Computed values

GGA-PBEsol gives Cu_Ca in CaTi2O4 in Cmcm (substituted fraction x = 1/6) a substitutional energy of 4.49 eV. rMS-RPBEl gives Ru_Au in Nb3Au2 in I4/mmm (substituted fraction x = 1/10) (remark: doubtful: it includes the strain energy of another functional's geometry) a substitutional energy of 0.62 eV. HSE gives Cl_Se in Cu3NbSeTe3 in R3m (substituted fraction x = 1/4) (remark: doubtful: it includes the strain energy of another functional's geometry) a substitutional energy of 1.35 eV. r2SCAN+rVV10 gives Ag substituting for Ni (8-fold site) in Ni3Sb2As2 in P21/c (1 in 12) (remark: doubtful: it includes the strain energy of another functional's geometry) a substitutional energy of 1.67 eV. r2SCAN+SOC gives Zn_Ag (next to 6 Ag and 6 Al) in NiAg2Al5 in R3m (substituted fraction x = 1/8) (remark: doubtful: it includes the strain energy of another functional's geometry) a substitutional energy of 0.11 eV. MACE-MPA-0+D3(BJ) (machine-learned potential) gives Cr substituting for B in AgBC4N4 in P-43m (1 in 4) a substitutional energy of 3.51 eV. PET-OMat-S (machine-learned potential) predicts that Rb substituting for Ba (7-fold site) in Ba2MgAs2 in Cmc21 (1 in 12) has a substitutional energy of 1.92 eV. rVV10 gives Cl_S (site 3 of 4) in TaReS4 in P-1 (substituted fraction x = 1/24) a substitutional energy of -0.37 eV. rMS-RPBEl predicts that Ti_Ru in YRuSi in P4/nmm (substituted fraction x = 1/8) (remark: doubtful: it includes the strain energy of another functional's geometry) has a substitutional energy of 1.28 eV. GGA-PBEsol predicts that In_Ag in MgLaAg2 in P6_3/mmc (substituted fraction x = 1/16) has a substitutional energy of -0.29 eV. GGA-PBEsol gives P_Te (site 1 of 2) in Y6ZnTe3S2 in C2/m (substituted fraction x = 1/9) a substitutional energy of -0.28 eV. PET-OMAD-S (machine-learned potential) gives P_As in skutterudite IrAs3 (substituted fraction x = 1/24) a substitutional energy of -0.27 eV. r²SCAN predicts that Cr_W in WPd3Cu2 in P4/mmm (substituted fraction x = 1/4) has a substitutional energy of 0.04 eV. DFT-LDA predicts that Br substituting for Cl in a sheet of Li2HfCl6 (1 in 24) (remark: doubtful: it includes the strain energy of another functional's geometry) has a substitutional energy of 0.41 eV. GGA-PBEsol gives Li_Au in Pd2NiAu in P4/mmm (substituted fraction x = 1/8) a substitutional energy of -0.92 eV. PET-OMat-S (machine-learned potential) gives Y_Th (8-fold site) in Th5Pb3 in P6_3/mcm (substituted fraction x = 1/20) a substitutional energy of -0.37 eV. PET-OMat-S (machine-learned potential) predicts that P_S (next to 1 Hf) in Ba2HfOS3 in Immm (substituted fraction x = 1/15) has a substitutional energy of 2.88 eV. MACE-MPA-0 (machine-learned potential) gives Hf substituting for Pu in PuH3 in P63/mmc (1 in 6) (remark: not the ground state) a substitutional energy of 0.23 eV. HSE gives Sn_Bi in Rb2KAu3Bi2 in R-3m (substituted fraction x = 1/8) (remark: doubtful) a substitutional energy of 0.77 eV. GGA-PBEsol predicts that Mg_Zn in LiNbO3-type ZnTiO3 in R3c (substituted fraction x = 1/8) has a substitutional energy of -2.89 eV. PET-OMat-S (machine-learned potential) predicts that Pt_Co in Y2Co2Zn in Immm (substituted fraction x = 1/12) has a substitutional energy of -1.91 eV. MACE-MPA-0 (machine-learned potential) predicts that S substituting for N (site 2 of 5) in Ga2Al4N5As in Cm (1 in 10) has a substitutional energy of 0.43 eV. MS-PBEl gives Ga_Si (site 1 of 2) in TiMo2Si2C5 in P3m1 (substituted fraction x = 1/8) (remark: doubtful: it includes the strain energy of another functional's geometry) a substitutional energy of 1.34 eV. r²SCAN predicts that Ta_W in WZn6 in Fm-3m (substituted fraction x = 1/4) has a substitutional energy of 0.22 eV.